r2SCAN run on ScMnPt2(100) surface (I4/mmm, tetragonal), t_film = 6.1 Å finished: avg. NN distance rNN = 2.711 Å, height difference between the highest and lowest nuclei in the film = 4.635 Å, minimum atomic pair distance r_min = 2.650 Å
r2SCAN run on Ru3PtGa4(10-10) surface (R-3m, rhombohedral), t_film = 4.9 Å finished: avg. NN distance rNN = 2.527 Å, height difference between the highest and lowest nuclei in the film = 3.744 Å, minimum atomic pair distance r_min = 2.489 Å
PBEsol run on Sc3Sn (Pm-3m), (111) surface, 5.1 Å film finished: avg. NN distance rNN = 3.092 Å, height difference between the highest and lowest nuclei in the film = 2.607 Å, minimum atomic pair distance r_min = 3.092 Å
r2SCAN run on PtAs (P63/mmc), (10-10) surface, 6.7 Å film finished: avg. NN distance rNN = 2.551 Å, height difference between the highest and lowest nuclei in the film = 5.326 Å, minimum atomic pair distance r_min = 2.530 Å
r2SCAN run on Hf2N (Pnnm), (010) surface, 8.2 Å film finished: avg. NN distance rNN = 2.180 Å, height difference between the highest and lowest nuclei in the film = 6.992 Å, minimum atomic pair distance r_min = 2.078 Å
r2SCAN run on MoInO4(010) surface (Cmmm, orthorhombic), t_film = 13.6 Å finished: avg. NN distance rNN = 1.982 Å, height difference between the highest and lowest nuclei in the film = 12.68 Å, minimum atomic pair distance r_min = 1.888 Å
r2SCAN run on Zr3Ta2AlC2(11-20) surface (P3m1, trigonal), t_film = 4.7 Å finished: avg. NN distance rNN = 2.314 Å, height difference between the highest and lowest nuclei in the film = 3.285 Å, minimum atomic pair distance r_min = 2.092 Å
HSE06 run on LaBrI2(010) surface (P2_1/m, monoclinic), t_film = 11.4 Å finished: avg. NN distance rNN = 3.134 Å, height difference between the highest and lowest nuclei in the film = 9.915 Å, minimum atomic pair distance r_min = 2.930 Å
HSE06 run on KFeCl4 (P21/c), (001) surface, 9.7 Å film finished: avg. NN distance rNN = 2.382 Å, height difference between the highest and lowest nuclei in the film = 8.844 Å, minimum atomic pair distance r_min = 2.187 Å
PBEsol run on RaBiO2I(100) surface (Cmcm, orthorhombic), t_film = 6.2 Å finished: avg. NN distance rNN = 2.520 Å, height difference between the highest and lowest nuclei in the film = 10.06 Å, minimum atomic pair distance r_min = 2.079 Å
r2SCAN run on NbNiSi(100) surface (P4/nmm, tetragonal), t_film = 8.8 Å finished: avg. NN distance rNN = 2.395 Å, height difference between the highest and lowest nuclei in the film = 7.387 Å, minimum atomic pair distance r_min = 2.273 Å
r2SCAN run on AgOF(010) surface (C2/m, monoclinic), t_film = 4.8 Å finished: avg. NN distance rNN = 1.882 Å, height difference between the highest and lowest nuclei in the film = 2.645 Å, minimum atomic pair distance r_min = 1.265 Å
r2SCAN run on MgCo4Sn6 (I-42m), (001) surface, 14.0 Å film finished: avg. NN distance rNN = 2.566 Å, height difference between the highest and lowest nuclei in the film = 13.64 Å, minimum atomic pair distance r_min = 2.437 Å
HSE06 run on KNa2P(010) surface (Pmmn, orthorhombic), t_film = 16.0 Å finished: avg. NN distance rNN = 3.027 Å, height difference between the highest and lowest nuclei in the film = 15.63 Å, minimum atomic pair distance r_min = 2.879 Å
r2SCAN run on CaIrPtSi2(100) surface (P4/nmm, tetragonal), t_film = 8.2 Å finished: avg. NN distance rNN = 2.525 Å, height difference between the highest and lowest nuclei in the film = 6.276 Å, minimum atomic pair distance r_min = 2.340 Å
r2SCAN run on SrCa2Ga(110) surface (P4/mmm, tetragonal), t_film = 10.6 Å finished: avg. NN distance rNN = 3.328 Å, height difference between the highest and lowest nuclei in the film = 8.988 Å, minimum atomic pair distance r_min = 3.086 Å
r2SCAN+D3(BJ) run on Hf5S6Se4 (C2/m), sheet, 2 layers finished: avg. NN distance rNN = 2.568 Å, out-of-plane distance between the outermost atoms = 9.289 Å, average layer spacing d_avg = 6.066 Å
r2SCAN run on LiIrF6(10-10) surface (R-3, rhombohedral), t_film = 4.5 Å finished: avg. NN distance rNN = 1.872 Å, height difference between the highest and lowest nuclei in the film = 6.691 Å, minimum atomic pair distance r_min = 1.839 Å
r2SCAN run on NiCuAl(001) surface (Cmcm, orthorhombic), t_film = 5.7 Å finished: avg. NN distance rNN = 2.436 Å, height difference between the highest and lowest nuclei in the film = 3.894 Å, minimum atomic pair distance r_min = 2.396 Å
r2SCAN run on VTlF2(11-20) surface (R-3m, rhombohedral), t_film = 9.8 Å finished: avg. NN distance rNN = 2.337 Å, height difference between the highest and lowest nuclei in the film = 8.049 Å, minimum atomic pair distance r_min = 1.995 Å
r2SCAN+rVV10 run on Si2Se (Cmcm), sheet, 1 layer finished: avg. NN distance rNN = 2.313 Å, out-of-plane distance between the outermost atoms = 6.998 Å, a-axis lattice constant = 3.596 Å, b = 3.909 Å
r2SCAN run on Ru4Ir5(100) surface (I4/mmm, tetragonal), t_film = 8.1 Å finished: avg. NN distance rNN = 2.574 Å, height difference between the highest and lowest nuclei in the film = 6.516 Å, minimum atomic pair distance r_min = 2.495 Å
r2SCAN run on Ca3MgIn(001) surface (Cmcm, orthorhombic), t_film = 5.4 Å finished: avg. NN distance rNN = 3.226 Å, height difference between the highest and lowest nuclei in the film = 2.995 Å, minimum atomic pair distance r_min = 3.172 Å
r2SCAN run on RhNi3Al4(110) surface (P4/mmm, tetragonal), t_film = 6.1 Å finished: avg. NN distance rNN = 2.451 Å, height difference between the highest and lowest nuclei in the film = 4.303 Å, minimum atomic pair distance r_min = 2.366 Å
r2SCAN run on Hf2BN(100) surface (Cmcm, orthorhombic), t_film = 8.3 Å finished: avg. NN distance rNN = 2.075 Å, height difference between the highest and lowest nuclei in the film = 6.885 Å, minimum atomic pair distance r_min = 1.763 Å
PBEsol run on GdPdSb2(101) surface (P4/nmm, tetragonal), t_film = 8.0 Å finished: avg. NN distance rNN = 2.799 Å, height difference between the highest and lowest nuclei in the film = 7.557 Å, minimum atomic pair distance r_min = 2.585 Å
PBEsol run on ordered Ga0.75Al0.25P0.25Sb0.75, thin film exposing the (11-20) face, slab thickness of about 8 Å, indexed in the ordered cell, Sb atoms nearest the surface replaced with As finished: avg. NN distance rNN = 2.435 Å, out-of-plane distance between the outermost atoms = 6.543 Å, nearest-neighbour separation between a substitutional atom and the host film = 2.398 Å
PBEsol run on Ba2Pt, thin film exposing the (11-20) face, thickness ~9 Å, Pd replacing the outermost Pt atoms finished: avg. NN distance rNN = 2.989 Å, out-of-plane distance between the outermost atoms = 6.665 Å, nearest-neighbour separation between a substitutional atom and the host film = 2.971 Å
r2SCAN run on Ba4BiI5(100) surface (Immm, orthorhombic), t_film = 7.7 Å finished: avg. NN distance rNN = 3.416 Å, height difference between the highest and lowest nuclei in the film = 5.496 Å, minimum atomic pair distance r_min = 3.377 Å
HSE06 run on dreyerite (BiVO4), (100) surface plane, t_film = 3.7 Å finished: avg. NN distance rNN = 1.780 Å, height difference between the highest and lowest nuclei in the film = 2.600 Å, minimum atomic pair distance r_min = 1.694 Å
HSE06 run on ordered AlP0.4Sb0.6(11-20) surface (R3m, rhombohedral), t_film = 8.3 Å finished: avg. NN distance rNN = 2.465 Å, height difference between the highest and lowest nuclei in the film = 7.242 Å, minimum atomic pair distance r_min = 2.318 Å
r2SCAN run on LaCuGe2(001) surface (Cmcm, orthorhombic), t_film = 6.3 Å finished: avg. NN distance rNN = 2.661 Å, height difference between the highest and lowest nuclei in the film = 4.576 Å, minimum atomic pair distance r_min = 2.412 Å